DFT results

Calculations on an O atom (bonded to 2 In and 1 Ga; 2.61 Å from the defect) at an O vacancy holding two H (charge 0; as two H on metals; the missing O was bonded to 2 Ga and 1 Zn; nearest metals Ga at 1.9 Å, Zn at 1.9 Å, Ga at 2.2 Å, Ga at 2.8 Å and In at 3.6 Å) in a-In–Ga–Zn–O with cation ratio In:Ga:Zn = 2:1:1 with r2SCAN (remark: such values missed their lab check; a learned potential made the glass; includes a lasting rearrangement of the glass) yield a ¹⁷O NMR quadrupolar coupling parameter C_Q of 5.46 MHz and an EFG asymmetry parameter η of 0.62. Calculations on an O atom (bonded to 1 In, 1 Ga and 1 Zn; 3.04 Å from the defect) at an O vacancy (charge +2; the missing O was bonded to 1 In, 1 Ga and 1 Zn; nearest metals In at 2.2 Å, Zn at 2.2 Å, Ga at 2.8 Å, Zn at 3.1 Å and In at 3.5 Å) in amorphous InGaZnO₄ with a low mass density of 5.24 g cm⁻³ with HSE06 on r²SCAN geometries (remark: such values missed their lab check; a learned potential made the glass; includes a lasting rearrangement of the glass) yield a ¹⁷O NMR quadrupolar coupling parameter C_Q of 5.27 MHz. With LAK on r²SCAN geometries, we obtain for an O atom (bonded to 1 In and 3 Ga; 3.07 Å from the defect) at interstitial H (charge +1; as a hydroxyl; nearest metals Ga at 2.4 Å, Ga at 2.4 Å, Ga at 2.7 Å, Ga at 2.8 Å and Ga at 3.0 Å) in amorphous In-Ga oxide (In:Ga = 1:2) (remark: such values missed their lab check; a learned potential made the glass; includes a lasting rearrangement of the glass) a ¹⁷O NMR quadrupolar coupling parameter C_Q of 3.65 MHz. Calculations on an O atom (bonded to 1 In and 2 Ga; 3.75 Å from the defect) at an O vacancy (charge 0; the missing O was bonded to 1 In and 2 Ga; nearest metals In at 1.6 Å, Ga at 1.7 Å, Ga at 2.9 Å, In at 3.1 Å and Zn at 3.4 Å) in amorphous In-Ga-Zn oxide (In:Ga:Zn = 1:2:1) with LAK on r²SCAN geometries (remark: such values missed their lab check; a learned potential made the glass; includes a lasting rearrangement of the glass) yield a ¹⁷O NMR quadrupolar coupling parameter C_Q of 5.55 MHz. Calculations on an O atom (bonded to 1 In and 2 Ga at 1.82 to 2.12 Å) in a-In–Ga–Zn–O with cation ratio In:Ga:Zn = 1:3:2 (defect-free, quenched sample 1) with HSE06 on r²SCAN geometries (remark: such values missed their lab check; a learned potential made the glass) yield a ¹⁷O NMR quadrupolar coupling parameter C_Q of 4.58 MHz. Calculations on an O atom (bonded to 3 Ga; 3.58 Å from the defect) at interstitial H (charge -1; as H on metal; nearest metals Ga at 1.6 Å, Ga at 2.6 Å, Ga at 3.1 Å, Ga at 3.2 Å and Ga at 3.3 Å) in amorphous In-Ga oxide (In:Ga = 1:5) with r2SCAN (remark: such values missed their lab check; a learned potential made the glass; usually not the lowest form at this charge) yield a ¹⁷O NMR quadrupolar coupling parameter C_Q of 5.77 MHz and an EFG asymmetry parameter η of 0.15. Calculations on an O atom (bonded to 3 In and 1 Ga at 2.11 to 2.20 Å) in amorphous InGaO_x (In/Ga = 1/1) (defect-free, quenched sample 2) with r2SCAN (remark: such values missed their lab check; a learned potential made the glass) yield a ¹⁷O NMR quadrupolar coupling parameter C_Q of -2.53 MHz and an EFG asymmetry parameter η of 0.12. Calculations on an O atom (bonded to 1 In, 1 Ga and 1 Zn; 3.66 Å from the defect) at an O vacancy holding two H (charge +2; as one H on metal and a hydroxyl; the missing O was bonded to 2 Ga and 1 Zn; nearest metals Ga at 1.8 Å, Zn at 1.9 Å, Ga at 2.0 Å, Ga at 3.2 Å and Ga at 3.4 Å) in a-In–Ga–Zn–O with cation ratio In:Ga:Zn = 1:1:4 with HSE06 on r²SCAN geometries (remark: such values missed their lab check; a learned potential made the glass) yield a ¹⁷O NMR quadrupolar coupling parameter C_Q of -4.60 MHz.